Computed values

formula  method  remark  maximum zone-center phonon frequency (no LO-TO splitting) [cm-1]
chalcopyrite CuBS2  r²SCAN+D3(BJ)  without LO-TO splitting  665